Q: What does RPBE + Boltzmann transport with electron-phonon scattering give for Heusler Au2ZrIn in Fm-3m (remark: the same calculation in r2SCAN missed its lab check)?
A: The electron-phonon resistivity ρ_e-ph at T = 295 K is 24.6 uOhm cm and the λ_mfp at 295 K, from ρλ/ρ_e-ph is 6.03 nm.

Q: What does r²SCAN+rVV10 give for tetragonal (P42/nmc) Hf0.5Zr0.5O2 with Gd on 6.25% of the cation sites and compensating vacancies on 1.56% of the O sites (clamped to the polar phase's (111) plane at +1% biaxial strain, in its own lowest orientation, one quasi-random Hf15Zr15Gd2O63 cell) (remark: the tetragonal cell is distorted, and is tetragonal only on average)?
A: The effective number of nearest neighbors of Gd is 7.7, the average bond distance of Gd to its bonded neighbors is 2.355 Å, the effective number of nearest neighbors of Hf is 6.3, the average bond distance of Hf to its bonded neighbors is 2.122 Å, the effective number of nearest neighbors of Zr is 6.7 and the average bond distance of Zr to its bonded neighbors is 2.161 Å.

Q: What does LDA on r²SCAN geometries give for slip by 1/2[1-10] on (111) in InP in F-43m (in the shuffle set) (remark: not checked against measurements)?
A: The unstable SFE with both in-plane and out-of-plane relaxation is 822 mJ/m².

Q: What does transition-state theory on rev-vdW-DF2//r²SCAN+rVV10 give for the etch step (*O)SiF3 + CF2(g) → SiF3-CF2-*O (CF2 inserting into the Si-O back bond; once the site has reacted with 2 HF) on α-cristobalite SiO2(101) with a surface fluorine density of 4.9 nm⁻² (cell area 1.63 nm²) (remark: r2SCAN+rVV10 missed its lab check on barriers)?
A: The log10 of the reaction rate per free site in s⁻¹ from the gas phase at 1 Torr and 25 °C is -6.7, the log10 of the reaction rate per free site in s⁻¹ from the gas phase at 1 Torr and 250 °C is -3.7, the log10 of the reaction rate per free site in s⁻¹ from the gas phase at 1 Torr and 600 °C is -1.9, the log₁₀[k(25 °C)/s⁻¹] for reaction from the adsorbed complex is -2.6, the log₁₀[k(250 °C)/s⁻¹] for reaction from the adsorbed complex is 3.1 and the log₁₀[k(600 °C)/s⁻¹] for reaction from the adsorbed complex is 6.1.

Task: estimate the rev-vdW-DF2//r²SCAN+rVV10 result for the reaction O-H* + HfCp2Me2 → O-Hf(C5H5)Me2* + CpH (HfCp2Me2 = bis(cyclopentadienyl)dimethylhafnium) at a full inhibitor layer of butanethiol (bound by BuSH + OH* → C4H9S* + H2O; 3.3 per nm²) on amorphous HfO2 with 6.7 OH per nm² (1.19 nm² cell) (remark: not checked against measurements; a surface atom is drawn up, over an unknown barrier; one patch of a glass that a learned potential made).
Answer: energy of the adsorbed products relative to the separated reactants 1.22 eV

Task: estimate the rev-vdW-DF2//r²SCAN+rVV10 result for the etch step (*N)SiF3 + H(g) → *N• + SiHF3(g) (H• breaking the last Si-N back bond, from the Si side; once the site has reacted with 2 HF) on amorphous Si3N4 surface bearing 4.3 fluorine atoms and 4.3 NH groups per square nanometer (at a site with one Si that starts bonded to F at 1.57, F at 1.58, F at 1.58 and N at 1.67 Å, whose 1.67 Å bond breaks, 1.16 nm² cell) (remark: not checked against measurements; its edge-sharing tetrahedra may be unusually reactive; one patch of a glass that a learned potential made; one site of one small amorphous model; the surface is metastable, as it has a lower form).
Answer: relative energy of the separated products (separated reactants = 0) 0.81 eV, energy change on forming the adsorbed products from the separated reactants 0.44 eV and E_des of the gaseous product 0.37 eV

Task: estimate the B2GP-PLYP-D3(BJ)//ωB97X-D3(BJ) result for the gas-phase dissociative electron attachment e⁻ + TaEtCl2 → TaCl2⁻ + C2H5 (remark: not checked against measurements; a ground state's spin is unsure).
Answer: thermochemical onset at 0 K 1.32 eV

Q: What does r2SCAN give for a single N-for-O substitution in a low-density model of amorphous InGaZnO4 at 5.24 g/cm³ (charge state 0, N–Ga bond length 1.90 Å, N–In bond lengths 2.17 and 2.18 Å) (remark: a learned potential made the glass)?
A: The Bader charge on that N atom is -1.15 e.

Q: What does r2SCAN give for cleavage on the (111) plane of NbC in Fm-3m (cut between atomic planes 1.29 Å apart, with C outermost on one side and Nb on the other) (remark: not checked against measurements)?
A: The relaxed cleavage energy (sum over both faces, 1×1 cell) is 8.43 J m-2, the rigid decohesion energy (sum over both surfaces, no relaxation) is 9.89 J m-2, the maximum traction under rigid separation is 65.5 GPa, the opening δ at σ_max is 0.68 Å and the rigid separation energy per cut bond is 1.79 eV.

Q: What does rev-vdW-DF2//r²SCAN+rVV10 give for the reaction CH3* + H* → CH4(g) (recombinative desorption) at the two atoms of one dimer (Ge-CH3 and Ge-H) on otherwise Cl-terminated Si(001)-(2×1) (cell area 2.36 nm²) (remark: not checked against measurements)?
A: The reaction energy to the separated products is 1.01 eV, the reaction energy (to the adsorbed products, before desorption) is 0.77 eV and the ΔE_des (gaseous product) is 0.24 eV.

Task: estimate the RPBE result for a dangling-bond center As2O≡In• near the interface between HfO2 and an In-terminated InAs(001) substrate (0.3 Å into the InAs from interface 1, the upper cation-terminated (001) face of InAs against HfO2, total charge 0, reaction: In• + H2 → In-H + H) (remark: one path at one site in one model; the released atom ends up bonded, not free; an end point may not be fully relaxed; the path dips below its end; not checked against measurements).
Answer: formation energy of the final state from the neutral dangling bond and gas-phase H2 1.82 eV

Q: What does PBEsol give for Ti(0001)-supported Cu5 cluster (unreacted with the surface) (remark: the same calculation in r2SCAN+rVV10 missed its lab check; a larger cell may hold a lower, longer shape; the program warned about an electronic state; the slab's magnetism may be an artefact)?
A: The energy of the heaped or upright form less the flat-lying form is 1.28 eV.

Q: What does HSE06 on r²SCAN geometries give for Zn on Ge's site at the 30° Shockley partial in Ge in Fd-3m (Burgers vector 1/6⟨112⟩, line along ⟨110⟩, glide plane (111), core structure: glide set, with its core atoms paired along the line, one defect per 16.1 Å of line) (remark: the same calculation in r2SCAN missed its lab check in Si; an electronic state is unsure)?
A: The binding energy to the dislocation (positive = attractive) at a Fermi level 0.11 eV above the VBM is 0.69 eV and the binding energy to the dislocation (positive = attractive) at a Fermi level 0.61 eV above the VBM is 0.41 eV.

Q: What does optB88-vdW//rev-vdW-DF2 give for the reaction Ti(CH3)2Cp2* → Ti(CH2)(CH3)Cp2* + H* on Si-terminated C54-TiSi2(111) (remark: the same calculation in rev-vdW-DF2 missed its lab check)?
A: The forward activation barrier from the adsorbed reactant is 0.63 eV and the apparent activation energy relative to the gas-phase reactant is -0.18 eV.

Task: estimate the r2SCAN result for an O atom (bonded to 3 In and 1 Ga; 3.30 Å from the defect) at an O vacancy (charge 0; the missing O was bonded to 2 In and 1 Ga; nearest metals Ga at 1.6 Å, In at 1.9 Å, In at 2.6 Å, In at 3.5 Å and In at 3.7 Å) in amorphous In-Ga-Zn-O (In:Ga:Zn = 3:1:1) (remark: such values missed their lab check; a learned potential made the glass; it may ionize in a larger cell; the sign means little, as η is near 1).
Answer: ¹⁷O quadrupolar coupling constant C_Q 2.51 MHz and asymmetry η_Q of the quadrupole coupling tensor 0.95

Task: estimate the PBEsol result for polar Pca2₁ ZrO2 containing Be on 3.12% of cation sites together with compensating O-site vacancies on 1.56% of O sites ((111)-oriented film, ε = 0% (biaxial), one Zr31BeO63 special quasirandom structure, monodomain, x1 along the long cell axis, x3 along P referenced to fluorite) (remark: not checked against measurements).
Answer: second-order elastic constant C44 73 GPa, second-order elastic constant C55 61 GPa and second-order elastic constant C66 108 GPa